DFT results

Formula & Symmetry & Case & Functional & Remark & Result \\
\hline
Rh4Ni2In2BC & I4/mmm & - & PET-OMat-S (machine-learned potential) & - & average volume per atom 13.3 A^3/atom \\
RuCo2Ni2Si10 & I4/mmm & - & rVV10 & doubtful: it includes the strain energy of another functional's geometry & formation energy per atom -0.27 eV atom⁻¹ \\
trigonal ordered Ta1.5Nb0.5VC3 & P3m1 & neutral vacant C site (Va_C) (site 4 of 6), 48-atom supercell, elemental reference states & PBEsol & doubtful & formation enthalpy 0.19 eV \\
tetragonal YZrCo2 & P4/mmm & (110) facet, film 6.8 angstroms in thickness & HSE06 & doubtful & net spin moment 0.41 μB/atom \\
tetragonal YAu2Si2 & I4/mmm & Ge dopant on a Si site (Ge_Si), substituted fraction x = 1/10 & r²SCAN & - & unit cell dimension a 4.266 Å; unit cell dimension c 10.18 Å; average distance from the dopant site to its 5 nearest neighbors 2.586 Å; ΔV_atom/V_atom 0.741 % \\
trigonal ordered Sr0.5Ca0.5CuAs & P-3m1 & Si dopant on an As site (Si_As), substituted fraction x = 1/8 & r²SCAN & - & energy of substitution 1.45 eV \\
triclinic Zr4Zn2O & P-1 & - & r²SCAN & - & unit cell dimension a 3.384 Å; unit-cell parameter b 5.851 Å; unit cell dimension c 6.773 Å; volumetric mass density 6.918 g/cm3; mean distance to the closest neighbouring atom 2.340 Å; average nearest-neighbor distance for zinc atoms 2.464 Å \\
monoclinic InGa2PSb2 & Cm & - & SCAN+rVV10 & doubtful: it includes the strain energy of another functional's geometry & formation energy per atom -0.17 eV atom⁻¹ \\